{"compound": "3C-silicon carbide", "system": "Mn_Si, defect density 1e20 cm-3, +1 charge state, 2 unpaired spins, electron-phonon scattering not included", "method": "HSE06 (partly with r2SCAN force constants) + T-matrix and Boltzmann transport", "remark": "the same calculation in r2SCAN missed its lab check on dopants that give free carriers; the defect's scattering is probably a little low; leaves out scattering by the defect's spin or reorientation; may not be converged in the phonon mesh; from a small supercell, whose images affect the defect strongly", "κL (300 K, defect IFC perturbation only) [W m⁻¹ K⁻¹]": 376}